First-principles data

| Formula | Space group | Case | Functional | Remark | Result | measured |
|---|---|---|---|---|---|---|
| CoHf3Ti3TaO16 | P1 | - | HSE | - | calculated band gap 3.72 eV | - |
| NaCaTi2W2Co4GeAs5 | Pm | - | r²SCAN | - | density 7.32 g/cm³; cohesive energy 4.58 eV/atom; states at Fermi level 0.30 per eV per atom | - |
| Zn10Si9As4P12Te4 | I-4, no. 82 | - | r2SCANh | - | static permittivity 11.2 | - |
| AlZr4N3 | P63/mmc, no. 194 | - | GGA-PBEsol | - | net moment 0.00 μB per atom | - |
| Ba4CoOs2O12 | R-3m | - | r²SCAN | - | bulk modulus 110 GPa | - |
| SrZn2O3 | Imm2, no. 44 | - | r2SCAN, of the electrons alone, at long wavelengths | - | birefringence 0.014; refractive index 1.985 | - |
| Cu7Ge2 | P-62m, no. 189 | - | r²SCAN | - | volume 12.5 Å³ per atom | - |
| ZrSn2Se4 | C2/m, no. 12 | - | strained cells' stresses (r2SCAN+rVV10) | - | longitudinal modulus, as AMSET was given it 33 GPa | - |
| CsLaIn4I8 | P1, no. 1 | - | r2SCAN+rVV10 | - | energy of formation -1.03 eV per atom | - |
| Li3Y4MgSn4Bi4 | Amm2, no. 38 | - | r2SCAN+rVV10 | - | net moment 0.00 μB per atom | - |
| Ta2NiBe3 | R-3m, no. 166 | (12-32) surface plane | r²SCAN | - | surface energy 2.92 J/m² | - |
| magnesium germanium diphosphide | P-4m2, no. 115 | - | r²SCAN | - | volume 22.0 Å³ per atom | - |
| MgZr2Te3 | R-3m | - | r²SCAN | - | density 6.54 g/cm³; energy above competing phases 224 meV/atom; cohesive energy 4.14 eV/atom; states at Fermi level 0.13 per eV per atom | - |
| rhombohedral samarium oxide fluoride | - | - | r²SCAN | - | density 7.23 g/cm³; energy above competing phases -50 meV/atom | SmOF (phase not stated): density = 7.17 g/cm³ |
| LiAg3Te | P4/nmm, no. 129 | - | r2SCAN+rVV10 | - | volume 20.6 Å³ per atom | - |
| SiPN3 | P21, no. 4 | - | r²SCAN | - | density 3.00 g/cm³; cohesive energy 5.30 eV/atom | - |
| W2Be2C3 | P63/mmc, no. 194 | (0001) surface plane | r²SCAN | - | work function 3.43 eV | - |
| HgNiO2 | R-3m, no. 166 | temperature: 300 | Boltzmann equation in PET-OMat, on a structure that the potential relaxed and DFT didn't | - | mean lattice thermal conductivity at 300 K by the Boltzmann equation in a learned potential 18.71 W/(m K); lattice thermal conductivity in its best direction at 300 K by the Boltzmann equation in a learned potential 28.23 W/(m K); lattice thermal conductivity in its worst direction at 300 K by the Boltzmann equation in a learned potential 13.95 W/(m K); ratio of the best direction's lattice thermal conductivity to the worst's at 300 K by the Boltzmann equation in a learned potential 2.02; mean lattice thermal conductivity with one isotope of each element at 300 K by the Boltzmann equation in a learned potential 19.15 W/(m K); mean width of the phonons, as a share of their frequency, at 300 K by the Boltzmann equation in a learned potential 1.61 % | - |
| Ta5Nb4Ni28 | P21/m, no. 11 | - | r²SCAN | the magnetic order is undecided | largest atomic moment 0.24 μB; magnetisation 0.01 T; size of the spin polarisation at Fermi level 4 %; lead of parallel spins over the best other order 0.0 meV per magnetic atom | - |
| KAsP2O7 | C2, no. 5 | - | HSE | - | calculated band gap 6.24 eV | - |
| Ba2AgO4 | I4/mmm, no. 139 | spin-orbit: if heavy | isotropic Eliashberg theory in r2SCAN | - | superconducting temperature by isotropic Eliashberg theory 0.0 K | - |
| MgB2C | Cmcm | - | r²SCAN | - | shear modulus 121 GPa; Young's modulus 290 GPa | - |
| GaMo2ReO8 | Cm, no. 8 | - | r²SCAN | - | net moment 0.00 μB per atom | - |
| ScHf4Ir3Pt2Sn2Bi2Te | Imm2, no. 44 | gap: HSE06, wavelength: 365, period: 100, width: 30, height: 135 | r2SCAN with the gap of HSE06, with independent particles | - | film's refractive index n at 365 nm 4.05; film's extinction coefficient k at 365 nm 2.51 | - |
| Cs6Rb2AuTl6In5 | R-3c, no. 167 | - | r2SCAN+rVV10 | - | energy of formation -0.27 eV per atom | - |
| RaCdSiS4 | Ama2, no. 40 | - | r²SCAN | - | electronic permittivity 4.48 | - |
| Li2BeSe2 | Ibam, no. 72 | - | r²SCAN | - | electronic permittivity by r2SCAN 4.99 | - |
| Cs3Ag2GaS4 | P21/c, no. 14 | - | r2SCAN+rVV10 | - | net moment 0.00 μB per atom | - |
| C15 YNi2 | - | - | r²SCAN | - | net moment 0.00 μB per atom | - |
| Sr3PbSeS3 | P4/nmm, no. 129 | - | r2SCAN+rVV10 | - | bulk modulus 54 GPa | - |
| tungsten(IV) telluride | Pnma, no. 62 | - | r2SCAN+rVV10 | - | density 9.22 g/cm³; energy above competing phases -72 meV/atom; cohesive energy 4.58 eV/atom; states at Fermi level 0.13 per eV per atom | WTe2 (orthorhombic, Pmn21): density = 9.43 g/cm³ (298 K) |
| Mg2PdAgGeSb | Pmm2, no. 25 | - | r2SCAN+rVV10, for the best-conducting or the mean polarisation | - | energy of the lowest plasmon for the best-conducting or the mean polarisation 2.17 eV | - |